Simulation summary

When a mercury substitutional on gallium in GaSb-I (substitution level 1/16) is calculated with PBEsol, the substitution energy E_sub is 0.56 eV. When a fluorine substitutional on oxygen (site 2 of 3) in orthorhombic TiSi3O8 in Immm, #71 (substitution level 1/24) is calculated with PBEsol, the substitution energy E_sub is 0.48 eV. We ran r2SCAN on a strontium substitutional on barium in orthorhombic BaH2 in Pnma, #62 (substitution level 1/8) and found that its substitution energy E_sub is 0.03 eV. When a palladium substitutional on iridium in cubic IrSi in P2_13, #198 (substitution level 1/16) is calculated with TPSS (remark: doubtful: it includes the strain energy of another functional's geometry), the substitution energy E_sub is 0.10 eV. We ran PET-OMat-S (machine-learned potential) on a mercury substitutional on indium in cubic ordered InSb0.75As0.25 in P-43m, #215 (substitution level 1/16) and found that its substitution energy E_sub is 0.73 eV. When a lead substitutional on bismuth in half-Heusler YNiBi (substitution level 1/8) is calculated with revPBE (remark: doubtful: it includes the strain energy of another functional's geometry), the substitution energy E_sub is 0.65 eV. When a magnesium substitutional on lithium in ferroelectric LiTaO3 (substitution level 1/8) is calculated with PET-OMat-S+D3(BJ) (machine-learned potential), the substitution energy E_sub is -0.66 eV. We ran PBE on an oxygen substitutional on phosphorus (site 2 of 3) in tetragonal In5AlP6 in P-4m2, #115 (substitution level 1/12) and found that its substitution energy E_sub is -0.94 eV. When Pd substituting for Ag (next to 10 Ag and 2 Al) in AgAl in P2/m (1 in 16) is calculated with PBE, the substitution energy E_sub is -0.67 eV. When a chlorine substitutional on oxygen (site 1 of 5) in monoclinic ordered KTa0.5Nb0.5O3 in C2, #5 (substitution level 1/18) is calculated with MACE-MPA-0 (machine-learned potential) (remark: doubtful: the cells may differ in a second way, such as a distortion that only some of them made, so their differences needn't come from the stated change), the substitution energy E_sub is 2.31 eV. When Br substituting for S in a sheet of WS2 (1 in 24) is calculated with LDA (remark: doubtful: it includes the strain energy of another functional's geometry), the substitution energy E_sub is 2.02 eV. When P substituting for C (site 4 of 6) in SnSi5C6 in Cm (1 in 12) is calculated with r2SCAN (remark: doubtful: it includes the strain energy of another functional's geometry), the substitution energy E_sub is 3.02 eV. When an indium substitutional on titanium (site 2 of 3) in trigonal TiSiC2 in P3m1, #156 (substitution level 1/9) is calculated with SevenNet-l3i5 (machine-learned potential), the substitution energy E_sub is 2.26 eV. We ran PBEsol on a tin substitutional on gallium (site 2 of 2) in orthorhombic ordered Ga0.75Al0.25P in Amm2, #38 (substitution level 1/12) (remark: doubtful: it includes the strain energy of another functional's geometry) and found that its substitution energy E_sub is 1.61 eV. We ran PET-OMat-S (machine-learned potential) on a bismuth substitutional on cadmium in tetragonal ordered Cd0.5Hg0.5Te in P-4m2, #115 (substitution level 1/8) and found that its substitution energy E_sub is 1.13 eV. We ran SevenNet-0 (machine-learned potential) on a selenium substitutional on tellurium in hexagonal TaTe2 in P6_3/mmc, #194 (substitution level 1/16) (remark: doubtful: it includes the strain energy of another functional's geometry) and found that its substitution energy E_sub is -0.69 eV. When a niobium substitutional on tantalum in orthorhombic TaAl3 in Cmmm, #65 (substitution level 1/9) is calculated with PET-OMAD-S (machine-learned potential), the substitution energy E_sub is -0.25 eV. When a nitrogen substitutional on oxygen (next to 2 Fe and 1 Nb) in orthorhombic FeNbO4 in Cmmm, #65 (doped at 1 in 16, biaxially strained by +2% in the (001) plane (tetragonal {001})) is calculated with PBEsol (remark: not the ground state), the substitution energy E_sub is 3.47 eV. When a phosphorus substitutional on oxygen (3-fold site) in hexagonal InGaO3 in P6_3/mmc, #194 (substitution level 1/18) is calculated with PW91 (remark: doubtful: it includes the strain energy of another functional's geometry), the substitution energy E_sub is 5.57 eV. When a hafnium substitutional on zirconium in trigonal ordered Zr0.5Ti0.5S1.5Se0.5 in P3m1, #156 (substitution level 1/4) is calculated with LDA (remark: doubtful: it includes the strain energy of another functional's geometry), the substitution energy E_sub is -0.04 eV. We ran PET-OMat-S (machine-learned potential) on an arsenic substitutional on selenium (next to 3 Bi and 3 Sb) in rhombohedral SnBiSbSe4 in R3m, #160 (substitution level 1/16) (remark: doubtful: it includes the strain energy of another functional's geometry) and found that its substitution energy E_sub is 0.87 eV. We ran PBE on a tellurium substitutional on antimony (next to 1 Cu and 3 Mg) in trigonal SrMgCuSb2 in P3m1, #156 (substitution level 1/12) (remark: doubtful: it includes the strain energy of another functional's geometry) and found that its substitution energy E_sub is -1.41 eV. We ran PBEsol on a selenium substitutional on sulfur (5-fold site) in covellite CuS (substitution level 1/18) and found that its substitution energy E_sub is 0.57 eV. We ran PBE+D3 on Si substituting for Sb (site 2 of 2) in Ga3As2Sb in P3m1 (1 in 6) (remark: doubtful: it includes the strain energy of another functional's geometry) and found that its substitution energy E_sub is 0.44 eV. When Cu substituting for Mg in antifluorite Mg2Ge in Fm-3m (1 in 32) is calculated with PET-OMat-S (machine-learned potential), the substitution energy E_sub is 0.87 eV. We ran SevenNet-0 (machine-learned potential) on a barium substitutional on potassium in rhombohedral ordered K0.5Li0.5TaO3 in R3, #146 (substitution level 1/4) and found that its substitution energy E_sub is -1.74 eV. We ran SevenNet-0+D3(BJ) (machine-learned potential) on a germanium substitutional on tin (site 1 of 2) in trigonal Sn3N4 in P31c, #159 (substitution level 1/12) and found that its substitution energy E_sub is -0.59 eV. When a gallium substitutional on copper in rhombohedral CuZnSe2 in R3m, #160 (substitution level 1/7) is calculated with SCAN (remark: doubtful: it includes the strain energy of another functional's geometry), the substitution energy E_sub is -1.72 eV. We ran LDA on a bismuth substitutional on sulfur (site 2 of 2) in hexagonal WSeS in P-6m2, #187 (substitution level 1/12) (remark: doubtful: it includes the strain energy of another functional's geometry) and found that its substitution energy E_sub is 3.01 eV. We ran PBE+D3(BJ) on a selenium substitutional on sulfur (next to 3 Nb) in hexagonal NbWS4 in P-6m2, #187 (substitution level 1/16) and found that its substitution energy E_sub is 0.57 eV. We ran PBE on an arsenic substitutional on germanium in rhombohedral ordered CoGe0.25Si0.75 in R3, #146 (substitution level 1/4) (remark: doubtful: it includes the strain energy of another functional's geometry) and found that its substitution energy E_sub is 0.52 eV. When a lutetium substitutional on scandium in cubic ScNi2 in Fd-3m, #227 (substitution level 1/8) is calculated with optB88-vdW (remark: doubtful: it includes the strain energy of another functional's geometry), the substitution energy E_sub is 0.11 eV.